Calculated properties

According to r²SCAN, Na2CuGaF7 (space group C2/c) has an E(VB) − E(VB−1) in the spin channel of the valence-band maximum of 0.09 eV. According to r2SCAN+rVV10, Na4Ac3SbS8 (space group R-3m) has a valence-band separation Ev1 − Ev2 of 0.66 eV. Experiment gives PtSi (B31, Pnma) a band gap of 0 eV (a metal, no gap). According to r²SCAN, platinum silicide (space group Cmcm) has a calculated energy gap including spin-orbit interaction of 0.00 eV. According to r2SCAN shifted to the HSE06 gap, BiRhO3 (space group C2/m) has a refractive index in the long-wavelength limit of 2.79, an ε∞ of 7.78, a n(589 nm) of 3.23, a birefringence Δn at long wavelengths of 0.581, a birefringence value (Δn) at λ = 589 nm of 1.268 and an absorption threshold for vertical transitions at α = 1 μm⁻¹ of 2.28 eV. At the r²SCAN level, Hf2Mn5AlB2 (space group P4/mbm) shows a formation energy per atom of -0.37 eV atom⁻¹. At the r²SCAN level, Fe2IrPt5 (space group Pbam) shows a magnetic moment per atom of 0.00 μB per atom. At the r²SCAN level, Tl3Mn2CrS6 (space group C2/m) shows an average QTAIM atomic volume of Tl of 26.5 Å3, an average QTAIM atomic volume of Mn of 10.3 Å3, an average QTAIM atomic volume of Cr of 10.0 Å3 and an average QTAIM atomic volume of S of 23.5 Å3. At the r2SCAN+rVV10 level, YAlSe3 (space group Ama2) shows a formation energy per atom of -1.56 eV atom⁻¹.